intermetallic VMoRu (P4/nmm), Cr-for-vanadium substitution (Cr$_{\mathrm{V}}$), 1/8 substitution
functional: r²SCAN+rVV10
density of states within about 0.4 eV of the Fermi level: 0.738 states/eV per atom

A15 Nb$_3$Ir, Ni-for-Ir substitution (Ni$_{\mathrm{Ir}}$), 1/8 substitution
functional: r²SCAN+rVV10
substitution energy: 1.78 eV

NbNiAl2 (P4/mmm), Si substituting for Al, 1 in 16
functional: hybrid DFT (HSE06)
substitution energy: 0.20 eV

In$_3$Al$_2$As$_3$Sb$_2$ (Imm2)
functional: DFT-PBEsol
lowest optical phonon at the zone centre (negative if imaginary): 37.37 cm⁻¹

intermetallic MgSc$_4$Al$_5$(110) (P4/mmm), thickness t = 8.9 Å
functional: PET-OMat-S (machine-learned potential)
surface energy: 1.06 J/m²

W3MoS4Se2Te2 (P3m1), Cl substituting for S (site 4 of 4), 1 in 16
functional: rVV10
substitution energy: 1.33 eV

SiN2 (Pa-3), B substituting for N, 1 in 16
functional: mBJ
net spin moment of the cell: 2 μB
largest spin moment on one atom: 0.568 μB

rock-salt TaC, Ti-for-Ta substitution (Ti$_{\mathrm{Ta}}$), 1/27 substitution
functional: DFT (r2SCAN)
lattice constant a: 4.459 Å
mean distance from the doped site to its 6 nearest neighbours: 2.227 Å
change in volume per atom: -0.222 %

K$_2$SCl$_4$Br$_2$(101) (I4/m), thickness t = 11.3 Å
functional: PBEsol+D3(BJ)
electron affinity: 4.19 eV

Sc$_5$ZrN$_6$ (scandium zirconium nitride) (C2/m), (010) face, thickness t = 9.5 Å
functional: DFT-PBEsol
density of states within about 0.2 eV of the Fermi level: 0.196 states/eV per atom

Zr3Ta3Al2C4 (P3m1), Zn substituting for Al (next to 6 Al, 3 Ta and 3 Zr), 1 in 6
functional: hybrid DFT (HSE06)
density of states within about 0.4 eV of the Fermi level: 0.274 states/eV per atom

GdMnSb$_2$O$_8$ (P2)
functional: HISS
remark: doubtful
calculated band gap: 3.00 eV

Ti3In, (001) film, about 10 Å thick ({10-10} on the underlying hexagonal axes), with Ga for the outermost In
functional: DFT-PBEsol
work function: 4.03 eV

ThPo$_2$Br$_2$(110) (C2/m), thickness t = 11.8 Å
functional: HSEsol
remark: doubtful: it includes the strain energy of another functional's geometry
surface energy: 0.23 J/m²

CsNa2TaSe3S (Cm)
functional: DFT-PBEsol
formation energy: -1.04 eV per atom

intermetallic Mg$_4$La$_2$AuAg (Amm2)
functional: DFT-PBEsol
bulk modulus: 53 GPa

intermetallic Ti$_5$Mn$_4$Fe (P4/mmm)
functional: DFT-PBEsol
transverse speed of sound in a polycrystal: 3.267 km/s
elastic Debye temperature: 467.2 K

TiNiSi-type LaPdSn(001), thickness t = 4.0 Å
functional: r²SCAN+SOC
work function: 2.69 eV

Ba$_2$SrHf$_2$O$_7$ (barium strontium hafnium oxide) (I4/mmm), neutral Sr antisite on the Hf site (Sr$_{\mathrm{Hf}}$), 24-atom host supercell
functional: BEEF-vdW
remark: doubtful: the moment doesn't fit the electron count, so bands are partly filled on this k-mesh
net spin moment of the cell: 1.672 μB
largest spin moment on one atom: 0.290 μB

intermetallic La$_2$Pd$_6$In (P$\bar{3}$m1)
functional: PET-MAD-S 1.6 (machine-learned potential)
bulk modulus: 99 GPa

MnHgTe2 (R-3m), (11-20) surface, 7.6 Å film
functional: DFT-PBEsol
surface energy: 0.47 J/m²

La3LuO6 (R-3), S substituting for O (site 1 of 2), 1 in 24
functional: DFT-PBEsol
calculated widest gap near the Fermi level: 3.417 eV
calculated gap between filled and empty levels: 3.417 eV

intermetallic BaMgAu, thin (101)-oriented layer, thickness ≈ 12 Å, indices referred to the ordered cell
functional: hybrid DFT (HSE06)
density of states within about 0.2 eV of the Fermi level: 0.593 states/eV per atom

Cs$_2$RbFeF$_6$ (cesium rubidium iron fluoride) (Fm$\bar{3}$m)
functional: EV93
net magnetic moment: 0.50 μB per atom

Cd$_2$HgZn$_2$Se$_5$ (cadmium mercury zinc selenide) (R3m), (11$\bar{2}$0) face, thickness t = 6.3 Å
functional: DFT-PBEsol
electron affinity: 4.20 eV

TaW3S7Te (P1), I substituting for S (site 3 of 7), 1 in 14
functional: r²SCAN+D3(BJ)
lattice constant a: 3.270 Å
lattice constant b: 5.646 Å
lattice constant c: 13.26 Å
mean distance from the doped site to its 3 nearest neighbours: 2.762 Å
change in volume per atom: 3.201 %

Ir2AuSi2 (I4/mmm), (101) surface, 6.9 Å film
functional: optB88-vdW
remark: doubtful: it includes the strain energy of another functional's geometry
surface energy: 2.23 J/m²

Li$_2$HfBr$_6$ (lithium hafnium bromide) (P$\bar{3}$1m), 2D slab, number of layers: 2
functional: DFT (LDA)
electron affinity: 4.23 eV

InGa4N4Sb (Imm2)
functional: DFT (r2SCAN)
density of states within about 0.4 eV of the Fermi level: 0.093 states/eV per atom

In4P2AsSb (Cm), C substituting for As (site 2 of 2), 1 in 6
functional: DFT (r2SCAN)
calculated gap between filled and empty levels: 0.000 eV

Sr$_2$CdPAs(100) (Cmc2$_1$), thickness t = 8.7 Å
functional: DFT (r2SCAN)
ionization potential: 3.72 eV

Mg3Pb4Se7 (C2/m), neutral Mg vacancy (site 1 of 2), 42-atom cell, from the pure elements
functional: rev-vdW-DF2
remark: doubtful: it includes the strain energy of another functional's geometry
formation energy: 2.98 eV